DFT results

Within r2SCAN+U, CoO8V3 [#45] is found to have a shear modulus μ of 48 GPa and a modulus of elasticity in tension of 126 GPa.

Within r2SCAN+rVV10, spinel CdIn2O4 [#227] is found to have a shear modulus μ of 46 GPa and a modulus of elasticity in tension of 126 GPa.

Si4Ti3 [#63] was studied in PBEsol, where its shear modulus μ equals 86 GPa and its modulus of elasticity in tension equals 216 GPa.

Within r²SCAN, CaGe(PO4)2 [C2/c] is found to have a shear modulus μ of 62 GPa and a modulus of elasticity in tension of 152 GPa.

Sr3Ag2In3 [Cmcm] was studied in r²SCAN, where its shear modulus μ equals 17 GPa and its modulus of elasticity in tension equals 44 GPa.

Within r²SCAN, Fe4Pt5Zn [#12] is found to have a shear modulus μ of 79 GPa and a modulus of elasticity in tension of 210 GPa.

Within r²SCAN, AsNaNiO4 [#148] is found to have a shear modulus μ of 38 GPa and a modulus of elasticity in tension of 97 GPa.

Within r²SCAN, Al3RuTh2 [#194] is found to have a shear modulus μ of 49 GPa and a modulus of elasticity in tension of 128 GPa.

Within r²SCAN, Ba2CuO3 [#71] is found to have a shear modulus μ of 41 GPa and a modulus of elasticity in tension of 107 GPa.

Within r2SCAN+rVV10, BaLa3Se4 [#194] is found to have a shear modulus μ of 32 GPa and a modulus of elasticity in tension of 82 GPa.

ScAl2Ge [I4/mmm] was studied in r2SCAN+rVV10, where its shear modulus μ equals 72 GPa and its modulus of elasticity in tension equals 173 GPa.

Within r²SCAN, AgIn [#62] is found to have a shear modulus μ of 16 GPa and a modulus of elasticity in tension of 45 GPa.

Within r2SCAN+rVV10, La5RhSb2 [#62] is found to have a shear modulus μ of 24 GPa and a modulus of elasticity in tension of 64 GPa.

Within r²SCAN, Ni3PtSi4 [#11] is found to have a shear modulus μ of 92 GPa and a modulus of elasticity in tension of 236 GPa.

AgCa2Cl2O2 [#139] was studied in r2SCAN+rVV10, where its shear modulus μ equals 19 GPa and its modulus of elasticity in tension equals 53 GPa.

Pt2SrZn4 [#136] was studied in r²SCAN, where its shear modulus μ equals 29 GPa and its modulus of elasticity in tension equals 79 GPa.

Within r²SCAN, Rh4Sn4Sr3 [#217] is found to have a shear modulus μ of 32 GPa and a modulus of elasticity in tension of 86 GPa.

Ca2InN [#63] was studied in r²SCAN, where its shear modulus μ equals 34 GPa and its modulus of elasticity in tension equals 82 GPa.

Ca12O32RuV7 [#1] was studied in r²SCAN, where its shear modulus μ equals 33 GPa and its modulus of elasticity in tension equals 89 GPa.

OTi2Zn [#63] was studied in r²SCAN, where its shear modulus μ equals 86 GPa and its modulus of elasticity in tension equals 218 GPa.

Cd16Hg15MnO16Se16 [#1] was studied in r²SCAN, where its shear modulus μ equals 14 GPa and its modulus of elasticity in tension equals 39 GPa.

Within r²SCAN, N4Sc4Ti [#166] is found to have a shear modulus μ of 86 GPa and a modulus of elasticity in tension of 219 GPa.

Co10SnB3 [Fm-3m] was studied in r²SCAN, where its shear modulus μ equals 81 GPa and its modulus of elasticity in tension equals 217 GPa.

Y2RhSi2 [C2/m] was studied in r2SCAN+rVV10, where its shear modulus μ equals 74 GPa and its modulus of elasticity in tension equals 182 GPa.

Ba6Cl2O12Ru3 [#164] was studied in r²SCAN, where its shear modulus μ equals 24 GPa and its modulus of elasticity in tension equals 65 GPa.

PdPt6Sb [#225] was studied in r²SCAN, where its shear modulus μ equals 44 GPa and its modulus of elasticity in tension equals 124 GPa.

Within r2SCAN+rVV10, Ca2HfO4 [Pbam] is found to have a shear modulus μ of 78 GPa and a modulus of elasticity in tension of 196 GPa.

In the lab, O2Zr (Fm-3m) shows a Young's modulus of 200 GPa (cubic, ceramic, 293 K). In the lab, O2Zr (monoclinic, P21/c) shows a shear modulus of 96.3 GPa (polycrystal, 298 K). Within r²SCAN, cubic O2Zr is found to have a shear modulus μ of 116 GPa and a modulus of elasticity in tension of 302 GPa.

Within r²SCAN, Ag2InTe3 [#9] is found to have a shear modulus μ of 9 GPa and a modulus of elasticity in tension of 25 GPa.

RuNbO4 [C2/m] was studied in r²SCAN, where its shear modulus μ equals 78 GPa and its modulus of elasticity in tension equals 210 GPa.

LuRuB2 [Pnma] was studied in r²SCAN, where its shear modulus μ equals 125 GPa and its modulus of elasticity in tension equals 312 GPa.

HgO2Pr2 [#139] was studied in r²SCAN, where its shear modulus μ equals 26 GPa and its modulus of elasticity in tension equals 70 GPa.